[MS-PBEl] ScTi3P2 (I4mm): average volume per atom = 15.8 Å3/atom
[LDA] KSn2As2 (R-3m): DOS near E_F (about ±0.2 eV) = 0.354 states/eV per atom
[PBEsol] HfNbRuNi (P4mm) (remark: doubtful): DOS near E_F (about ±0.2 eV) = 0.970 states/eV per atom
[r2SCAN] Cu4Zn3 (Immm), at 2.5 gigapascals: cell parameter a = 2.636 Å, b lattice parameter = 3.494 Å, unit-cell parameter c = 18.36 Å, crystallographic density D_x = 8.841 g/cm³, average nearest-neighbor distance = 2.541 Å, minimum first-shell distance around Zn = 2.530 Å
[r2SCAN+D3(BJ)] Cu2ZnCdGa2S6 (P1), +2.4% biaxial strain in the (001) plane, other dimensions held: theoretical min. direct gap = 0.690 eV
[r2SCAN] UFe3B2 (P6/mmm), +4.5% equibiaxial strain in (0001), other strain components zero: average nearest-neighbor distance = 2.198 Å, minimum first-shell distance around B = 2.076 Å, longest B bond length in the first coordination shell = 2.076 Å
[optB88-vdW] antifluorite Li2Se (Fm-3m): theoretical min. direct gap = 3.439 eV
[HSE06] HgPb4S3Se2 (I4/mmm): theoretical band gap = 0.99 eV
[SevenNet-l3i5 (machine-learned potential)] Ti2MoCo6Ni3 (R3m): enthalpy of formation = -0.27 eV per atom
[r2SCAN] CoAu5In2 (Pmm2): DOS near E_F (about ±0.2 eV) = 0.565 states/eV per atom, spin polarization P close to the Fermi level = -44.73 %, maximum local spin moment = 1.935 μ_B
[PET-OMat-S (machine-learned potential)] K2LiAgBr2Cl2 (Pmm2): Hill-averaged shear modulus G_H = 6.87 GPa, polycrystalline Young's modulus (Hill) = 18.28 GPa, Hill-averaged Poisson ratio = 0.330, longitudinal sound velocity v_l (polycrystalline) = 3.005 km s⁻¹, shear sound speed (polycrystalline) = 1.514 km s⁻¹, θ_D from the mean sound velocity = 163.9 K
[r2SCAN+D3(BJ)] AsSe (Cmc2_1), at 4.5 gigapascals: DOS near E_F (about ±0.4 eV) = 0.334 states/eV per atom
[PBEsol] Al3BAs3Sb (Amm2), ε_[001] = -3%, uniaxial: theoretical band gap = 0.68 eV
[PBEsol+DMFT] Ti3V2C3N2 (I4/mmm): theoretical band gap = 0.00 eV
[r2SCAN+SOC] TiFe2AlO6 (P4/mmm): net spin moment = 0.77 μ_B/atom
[HSEsol] CoAu2In2 (P3m1): net spin moment = 0.39 μ_B/atom